Calculated properties

Task: estimate the DFT (r2SCAN) result for Y12MgCu6 (Im-3, #204) (remark: metallic, and in good metals electrons carry most of the heat).
Answer: B/G ratio 1.89, compressional wave velocity 4.32 km s⁻¹, speed of sound (transverse waves) 2.40 km s⁻¹, average speed of sound 2.68 km s⁻¹, Debye temperature TD 270 K and minimum lattice contribution to the thermal conductivity 0.58 W m⁻¹ K⁻¹

Q: What does DFT (r2SCAN) give for SrMgSn(PO4)2 (P-1)?
A: The B/G ratio is 1.54, the compressional wave velocity is 4.27 km s⁻¹, the speed of sound (transverse waves) is 2.52 km s⁻¹, the average speed of sound is 2.79 km s⁻¹, the Debye temperature TD is 339 K and the minimum lattice contribution to the thermal conductivity is 0.86 W m⁻¹ K⁻¹.

Q: What does r²SCAN+rVV10 give for C6H16Cl2N2O3 (P2_1, #4)?
A: The B/G ratio is 4.77, the compressional wave velocity is 4.30 km s⁻¹, the speed of sound (transverse waves) is 1.74 km s⁻¹, the average speed of sound is 1.97 km s⁻¹, the Debye temperature TD is 275 K and the minimum lattice contribution to the thermal conductivity is 0.95 W m⁻¹ K⁻¹.

Q: What does DFT (r2SCAN) give for SrHfS3 (C2/m)?
A: The B/G ratio is 1.61, the compressional wave velocity is 4.18 km s⁻¹, the speed of sound (transverse waves) is 2.44 km s⁻¹, the average speed of sound is 2.71 km s⁻¹, the Debye temperature TD is 278 K and the minimum lattice contribution to the thermal conductivity is 0.60 W m⁻¹ K⁻¹.

Q: What does DFT (r2SCAN) give for Ca3Ag2Ga4 (C2/m, #12) (remark: metallic, and in good metals electrons carry most of the heat)?
A: The B/G ratio is 1.56, the compressional wave velocity is 4.38 km s⁻¹, the speed of sound (transverse waves) is 2.58 km s⁻¹, the average speed of sound is 2.85 km s⁻¹, the Debye temperature TD is 305 K and the minimum lattice contribution to the thermal conductivity is 0.68 W m⁻¹ K⁻¹.

Task: estimate the DFT (r2SCAN) result for CsCl-type CsF (Pm-3m).
Answer: B/G ratio 2.74, compressional wave velocity 2.98 km s⁻¹, speed of sound (transverse waves) 1.48 km s⁻¹, average speed of sound 1.66 km s⁻¹, Debye temperature TD 171 K and minimum lattice contribution to the thermal conductivity 0.40 W m⁻¹ K⁻¹
In the lab, CsF (Fm-3m) shows a Debye temperature of 245 K (from measurements near half the Debye temperature).

Q: What does DFT (r2SCAN) give for Ti2TaB4 (Immm, #71) (remark: metallic, and in good metals electrons carry most of the heat)?
A: The B/G ratio is 1.11, the compressional wave velocity is 8.58 km s⁻¹, the speed of sound (transverse waves) is 5.49 km s⁻¹, the average speed of sound is 6.03 km s⁻¹, the Debye temperature TD is 838 K and the minimum lattice contribution to the thermal conductivity is 2.4 W m⁻¹ K⁻¹.

Q: What does r²SCAN+U+rVV10 give for Rb2FeI4 (P2_1, #4)?
A: The B/G ratio is 2.57, the compressional wave velocity is 2.00 km s⁻¹, the speed of sound (transverse waves) is 1.01 km s⁻¹, the average speed of sound is 1.14 km s⁻¹, the Debye temperature TD is 96 K and the minimum lattice contribution to the thermal conductivity is 0.18 W m⁻¹ K⁻¹.

Q: What does DFT (r2SCAN) give for ZrRh6Ga5 (Cmmm, #65) (remark: metallic, and in good metals electrons carry most of the heat)?
A: The B/G ratio is 2.78, the compressional wave velocity is 5.43 km s⁻¹, the speed of sound (transverse waves) is 2.68 km s⁻¹, the average speed of sound is 3.00 km s⁻¹, the Debye temperature TD is 369 K and the minimum lattice contribution to the thermal conductivity is 1.0 W m⁻¹ K⁻¹.

Q: What does DFT (r2SCAN) give for Sm(OH)2Cl (Pnma, #62)?
A: The B/G ratio is 1.85, the compressional wave velocity is 4.30 km s⁻¹, the speed of sound (transverse waves) is 2.41 km s⁻¹, the average speed of sound is 2.68 km s⁻¹, the Debye temperature TD is 345 K and the minimum lattice contribution to the thermal conductivity is 0.95 W m⁻¹ K⁻¹.

Task: estimate the r²SCAN+rVV10 result for C6H12O14P2Zn (P-1, #2).
Answer: B/G ratio 1.70, compressional wave velocity 4.72 km s⁻¹, speed of sound (transverse waves) 2.71 km s⁻¹, average speed of sound 3.01 km s⁻¹, Debye temperature TD 431 K and minimum lattice contribution to the thermal conductivity 1.3 W m⁻¹ K⁻¹

Task: estimate the DFT (r2SCAN) result for WRh2Pt4 (C2/m, #12) (remark: metallic, and in good metals electrons carry most of the heat).
Answer: B/G ratio 2.37, compressional wave velocity 4.89 km s⁻¹, speed of sound (transverse waves) 2.54 km s⁻¹, average speed of sound 2.84 km s⁻¹, Debye temperature TD 344 K and minimum lattice contribution to the thermal conductivity 0.92 W m⁻¹ K⁻¹

Q: What does r²SCAN+U give for MgNiPdF6 (P4_2nm, #102)?
A: The B/G ratio is 3.16, the compressional wave velocity is 5.78 km s⁻¹, the speed of sound (transverse waves) is 2.73 km s⁻¹, the average speed of sound is 3.07 km s⁻¹, the Debye temperature TD is 399 K and the minimum lattice contribution to the thermal conductivity is 1.2 W m⁻¹ K⁻¹.

Task: estimate the DFT (r2SCAN) result for Dy12Mn5C15 (P-62m, #189) (remark: metallic, and in good metals electrons carry most of the heat).
Answer: B/G ratio 1.57, compressional wave velocity 5.12 km s⁻¹, speed of sound (transverse waves) 3.00 km s⁻¹, average speed of sound 3.33 km s⁻¹, Debye temperature TD 402 K and minimum lattice contribution to the thermal conductivity 1.0 W m⁻¹ K⁻¹

Q: What does DFT (r2SCAN) give for Zr2O (P312, #149) (remark: metallic, and in good metals electrons carry most of the heat)?
A: The B/G ratio is 1.96, the compressional wave velocity is 6.34 km s⁻¹, the speed of sound (transverse waves) is 3.49 km s⁻¹, the average speed of sound is 3.89 km s⁻¹, the Debye temperature TD is 459 K and the minimum lattice contribution to the thermal conductivity is 1.2 W m⁻¹ K⁻¹.

Task: estimate the DFT (r2SCAN) result for V4C2AsS (P-6m2, #187) (remark: metallic, and in good metals electrons carry most of the heat).
Answer: B/G ratio 1.68, compressional wave velocity 7.94 km s⁻¹, speed of sound (transverse waves) 4.57 km s⁻¹, average speed of sound 5.08 km s⁻¹, Debye temperature TD 670 K and minimum lattice contribution to the thermal conductivity 1.9 W m⁻¹ K⁻¹